Computed values

| Crystal | System | Functional | Calculated electronic band gap of the thin slab prior to the step, with surface states included [eV] | pre-reaction highest occupied energy level of the slab with respect to vacuum [eV] | pre-reaction lowest unoccupied energy level of the slab with respect to vacuum [eV] | Calculated electronic band gap of the thin slab in the transition structure, with surface states included [eV] | Calculated thin-slab energy gap with the products still on the surface, taking surface states into account [eV] |
|---|---|---|---|---|---|---|---|
| (101) surface of α-cristobalite SiO2 with a single-silanol density of 4.9 nm⁻² | etch step (*CH2)2(*O)SiF + H(g) → (*CH2)2SiF• + *OH (H• breaking the Si-O back bond, from the O side; CH2 in place of two of the site's O neighbours), periodic slab with a lateral area of 1.63 nm² | HSE06-D3(BJ)//r2SCAN+rVV10 | 7.11 | -8.38 | -1.28 | 1.73 | 2.90 |